First-principles data

We ran r²SCAN on A-type Pr2O3 (space group P-3m1) and found that its strongest infrared line is 199 cm-1, its strongest infrared line's intensity is 1830 km/mol, its total infrared intensity is 4456 km/mol and its highest polar longitudinal frequency is 582 cm-1. We ran r²SCAN on MgGaAlS4 (space group I-4) and found that its strongest infrared line is 348 cm-1, its strongest infrared line's intensity is 949 km/mol, its total infrared intensity is 2797 km/mol and its highest polar longitudinal frequency is 490 cm-1. We ran r²SCAN on WTeO6 (space group R-3) and found that its strongest infrared line is 707 cm-1, its strongest infrared line's intensity is 5068 km/mol, its total infrared intensity is 14651 km/mol and its highest polar longitudinal frequency is 922 cm-1. We ran r²SCAN+U and HSE06 on K3MnO4 (space group I-42m) and found that its strongest infrared line is 753 cm-1, its strongest infrared line's intensity is 1611 km/mol, its total infrared intensity is 3289 km/mol and its highest polar longitudinal frequency is 825 cm-1.